{"formula": "Pb2SeTe(100)", "sg": "No. 59", "case": "thickness t = 17.7 Å", "xc": "HSE12", "ionization energy [eV]": 4.9}
{"formula": "In2Al6AsPSb6", "sg": "Cm", "xc": "DFT (PBEsol)", "ΔHf [eV/atom]": -0.1}